DFT results

With SCAN, we obtain for Hf2ZnAl3 in R-3m (remark: doubtful: it includes the strain energy of another functional's geometry) a formation energy of -0.5 eV per atom.
With LDA, we obtain for SrAg2PbS4 in I-42m a formation energy of -0.8 eV per atom.
Calculations on PbZn3TeSSe2 in Cm with r²SCAN+D3(BJ) (remark: doubtful: it includes the strain energy of another functional's geometry) yield a formation energy of -0.6 eV per atom.
With r²SCAN+D3(BJ), we obtain for Cd3Zn3S4Se2 in P3m1 (remark: doubtful: it includes the strain energy of another functional's geometry) a formation energy of -0.9 eV per atom.
Calculations on ordered Cd0.6Hg0.4Se in R3m with optB88-vdW yield a formation energy of -0.4 eV per atom.
With HSE, we obtain for TiCoCuSn in F-43m (remark: doubtful: it includes the strain energy of another functional's geometry) a formation energy of -0.1 eV per atom.
With optB86b-vdW, we obtain for Hf3CN2 in Immm a formation energy of -1.7 eV per atom.
Calculations on TlHfS2Cl in P21/m with LDA yield a formation energy of -1.4 eV per atom.
With LDA, we obtain for Mg2CdZnTe2Se2 in Pmm2 a formation energy of -0.7 eV per atom.
Calculations on Nb2Au3 in Immm with GGA-PBEsol yield a formation energy of -0.2 eV per atom.
With WC, we obtain for CaCuSn in P4/nmm (remark: doubtful: it includes the strain energy of another functional's geometry) a formation energy of -0.5 eV per atom.
Calculations on RhPtGe in F-43m with r²SCAN yield a formation energy of -0.5 eV per atom.